According to GGA-PBEsol, Zn4S3Te in Cm, no. 8 has an average of the 4 shortest interatomic distances from the Zn site of 2.402 Å.
According to GGA-PBEsol, Zn5S4Se in Cm has an average of the 4 shortest interatomic distances from the Zn site of 2.346 Å.